monoclinic InAl7N8 [No. 8], vanadium replacing Al, an ordered alloy, on the 4b site with 4 N neighbours at a mean 1.90 Å | DD-RSH-CAM | distance from the V atom to its nearest neighbour, N (charge +2): 1.78 Å | displacement of the V atom from the lattice site (charge +2): 0.02 Å | distance from the V atom to its nearest neighbour, N (charge +1): 1.86 Å | displacement of the V atom from the lattice site (charge +1): 0.04 Å | distance from the V atom to its nearest neighbour, N (charge 0): 1.97 Å | displacement of the V atom from the lattice site (charge 0): 0.04 Å
monoclinic ScAl7N8 [No. 8], vanadium replacing Al, an ordered alloy, on the 2a site with 4 N neighbours at a mean 1.91 Å | DD-RSH-CAM | distance from the V atom to its nearest neighbour, N (charge +2): 1.77 Å | displacement of the V atom from the lattice site (charge +2): 0.01 Å | distance from the V atom to its nearest neighbour, N (charge +1): 1.85 Å | displacement of the V atom from the lattice site (charge +1): 0.05 Å | distance from the V atom to its nearest neighbour, N (charge 0): 1.94 Å | displacement of the V atom from the lattice site (charge 0): 0.08 Å